First-principles data

| compound | space group | method | remark | alloy formation enthalpy from the Fm-3m parent compounds InSb and GaSb [meV per atom] |
|---|---|---|---|---|
| cubic ordered In0.75Ga0.25Sb | Pm-3m | SevenNet-0 (machine-learned potential) | doubtful: the cell and its end members may not have kept one structure | 11.26 |